With r2SCAN+rVV10, we obtain for initially bare HfO<sub>2</sub>(-111) (monoclinic phase) + 1.5 HBr/nm² adsorbed (1.31 nm² supercell) an E<sub>vac</sub>(modified) − E<sub>vac</sub>(unmodified), each relative to the potential deep in the slab of 0.18 eV.
With RPBE//r2SCAN+rVV10, we obtain for the H-capped Si(100)-(2×1) dimer surface, one H per dimer atom, after Br substitution of 0.8 H per square nanometre (1.18 nm² supercell) (remark: r2SCAN+rVV10 missed its lab check on level shifts) an E<sub>vac</sub>(modified) − E<sub>vac</sub>(unmodified), each relative to the potential deep in the slab of 0.19 eV.